{"formula": "the reaction Ni(CH3N(CH2)CH2CH2N(CH3)CH3)Cl2* → NiCl2* + CH3N(CH2)CH2CH2N(CH3)CH3* on Al/Ni-terminated NiAl(110)", "xc": "rev-vdW-DF2", "Ni-N distance in the transition state (breaking bond) [Å]": 3.82, "net Bader charge on the adsorbate in the transition state [e]": -1.44, "zero-point correction to the forward barrier [eV]": -0.01}